FeNiPt$_{2}$ [#123] by PBEsol => mass per unit volume 15.99 g cm⁻³, average nearest-neighbor distance 2.630 Å, a-axis lattice constant 2.679 Å, c lattice constant 7.304 Å, ⟨d$_{NN}$⟩ (Ni site, 12-fold coordination) 2.645 Å; vs lab value: density 15.39 g/cm³ (ferronickelplatinum, calculated from X-ray cell), a = 3.871, c = 3.635 Å (ferronickelplatinum)
CuTa$_{4}$Ti$_{5}$ [#123] by PBEsol => mass per unit volume 10.45 g cm⁻³, average nearest-neighbor distance 2.755 Å, a-axis lattice constant 3.189 Å, c lattice constant 16.04 Å, ⟨d$_{NN}$⟩ (Cu site, 8-fold coordination) 2.701 Å
Al$_{9}$Nb$_{4}$NiRu$_{2}$ [#99] by r²SCAN => mass per unit volume 5.979 g cm⁻³, average nearest-neighbor distance 2.701 Å, a-axis lattice constant 3.943 Å, c lattice constant 15.63 Å, ⟨d$_{NN}$⟩ (Nb site, 12-fold coordination) 2.783 Å
GaMg$_{2}$ [#62] by r²SCAN => mass per unit volume 3.326 g cm⁻³, average nearest-neighbor distance 2.766 Å, a-axis lattice constant 7.728 Å, b 3.414 Å, c lattice constant 8.955 Å, d$_{min}$(Ga–any atom) 2.698 Å; vs lab value: GaMg2 (P-62c): density 3.25 g/cm³ (single crystal, X-ray density)
D022 VAl3 [I4/mmm] by PBEsol => mass per unit volume 3.797 g cm⁻³, average nearest-neighbor distance 2.644 Å, a-axis lattice constant 3.739 Å, c lattice constant 8.249 Å, ⟨d$_{NN}$⟩ (Al site, 12-fold coordination) 2.737 Å; vs lab value: a = 3.78, c = 8.33 Å (D0_22)
AuNi$_{4}$Sn$_{5}$ [#123] by PBEsol => mass per unit volume 10.11 g cm⁻³, average nearest-neighbor distance 2.756 Å, a-axis lattice constant 3.144 Å, c lattice constant 17.05 Å, average distance from the Ni site to its first coordination shell 2.896 Å
MgCdSe2 [P-3m1] by r²SCAN => mass per unit volume 5.573 g cm⁻³, average nearest-neighbor distance 2.790 Å, a-axis lattice constant 3.930 Å, c lattice constant 19.70 Å, ⟨d$_{NN}$⟩ (Se site, 6-fold coordination) 2.801 Å
Cu$_{3}$MgS$_{3}$Te [#156] by r²SCAN => mass per unit volume 4.472 g cm⁻³, average nearest-neighbor distance 2.296 Å, a-axis lattice constant 3.806 Å, c lattice constant 25.97 Å, ⟨d$_{NN}$⟩ (Cu site, 4-fold coordination) 2.354 Å
PbSe$_{2}$Te$_{2}$Zn$_{3}$ [#25] by PBEsol => mass per unit volume 5.912 g cm⁻³, average nearest-neighbor distance 2.584 Å, a-axis lattice constant 4.199 Å, b 4.290 Å, c lattice constant 12.73 Å, ⟨d$_{NN}$⟩ (Pb site, 4-fold coordination) 3.006 Å
Co2 Eu1 Sb2 [I4/mmm, No. 139] by PBEsol => mass per unit volume 8.740 g cm⁻³, average nearest-neighbor distance 2.633 Å, a-axis lattice constant 4.241 Å, c lattice constant 10.84 Å, ⟨d$_{NN}$⟩ (Co site, 4-fold coordination) 2.457 Å
GeSi3O8 [Cmmm] by PBEsol => mass per unit volume 4.785 g cm⁻³, average nearest-neighbor distance 1.783 Å, a-axis lattice constant 5.988 Å, b 6.033 Å, c lattice constant 5.474 Å, ⟨d$_{NN}$⟩ (Ge site, 6-fold coordination) 1.872 Å
Tl3AgH4 [Imm2] by r²SCAN => mass per unit volume 8.447 g cm⁻³, average nearest-neighbor distance 2.027 Å, a-axis lattice constant 5.665 Å, c lattice constant 6.373 Å, average distance from the Tl site to its first coordination shell 2.759 Å
AgGaO$_{8}$SSe [#12], C2/m order with 100% unlike pairs by r²SCAN => mass per unit volume 4.482 g cm⁻³, average nearest-neighbor distance 1.661 Å, a-axis lattice constant 16.35 Å, b 5.279 Å, c lattice constant 8.056 Å, ∠(a, c) of the conventional cell 117.4 °
B$_{2}$GaIn$_{2}$N$_{5}$ [#8] by r²SCAN => mass per unit volume 6.354 g cm⁻³, average nearest-neighbor distance 1.760 Å, a-axis lattice constant 9.750 Å, b 3.017 Å, c lattice constant 7.725 Å, ∠(a, c) of the conventional cell 115.9 °
Lu3NiGa2Al3 [P-62m] by r²SCAN => mass per unit volume 8.114 g cm⁻³, average nearest-neighbor distance 2.674 Å, a-axis lattice constant 6.755 Å, c lattice constant 4.163 Å, ⟨d$_{NN}$⟩ (Lu site, 15-fold coordination) 3.179 Å
Ga$_{3}$N$_{6}$Sc$_{2}$Y [#8] by PBEsol => mass per unit volume 5.894 g cm⁻³, average nearest-neighbor distance 2.108 Å, a-axis lattice constant 16.14 Å, b 3.110 Å, c lattice constant 5.536 Å, ∠(a, c) of the conventional cell 106.9 °